First-principles data

rVV10 gives FePd₂Zn (I4/mmm) (spins 90° spiral) a density of states within about 0.4 eV of the Fermi level of 0.783 states/eV per atom, a largest spin moment on one atom of 3.089 μB and an energy relative to the parallel start of 72.47 meV per Fe atom.
r2SCAN meta-GGA gives LiCa₅Ag₅Sn (Imm2) a volume of 24.1 Å³/atom.
r2SCAN meta-GGA gives HfTa₄Mo (Amm2) a density of states within about 0.2 eV of the Fermi level of 1.254 states/eV per atom.
In the lab, unstrained Ga2Se3 (β, Cc) shows a band gap of 1.98 eV (300 K, electrical). HSE06 hybrid DFT gives β-Ga2Se3 (Cc) (+1% uniaxial strain along [010]) a calculated smallest direct gap of 2.127 eV, an energy relative to the unstrained cell of 0.252 meV/atom and a uniaxial stress, positive in tension of 0.425 GPa.